Task: estimate the GGA-PBEsol result for N2 Sr1 Zn2 in P-3m1.
Answer: bulk modulus B<sub>0</sub> 122 GPa

Task: estimate the DFT-LDA result for Br5 Cl1 S1 Tl2 in I4mm (remark: doubtful: the cell and its end members may not have kept one structure).
Answer: mixing energy relative to Tl<sub>2</sub>SCl<sub>6</sub> and Tl<sub>2</sub>SBr<sub>6</sub> in the Fm-3m structure 2.516 meV per atom

Q: What does TPSS give for Al1 B4 N5 in Imm2 (remark: doubtful: it includes the strain energy of another functional's geometry)?
A: The E<sub>f</sub> is -1.07 eV atom⁻¹.

Task: estimate the HSE06+BSE result for As2 F2 O6 Zr1 in P-3m1.
Answer: lowest direct exciton binding energy 1.457 eV, energy of the first bright exciton 4.897 eV and refractive index at 589 nm including excitonic effects 1.757